First-principles data

Pd12Zn3Bi (space group P4/mmm)
functional: r2SCAN
density of states within about 0.4 eV of the Fermi level: 0.726 states/eV per atom

Ca3LaZn8 (space group P3), neutral Ca vacancy (next to 3 Ca, 1 La and 12 Zn), 36-atom cell
functional: r2SCAN+SOC
density of states within about 0.4 eV of the Fermi level: 0.454 states/eV per atom